Simulation summary

beta-PbO2 [P42/mnm], +1.5% uniaxial strain along [100]; B3LYP (remark: doubtful); calculated minimum direct energy gap: 0.204 eV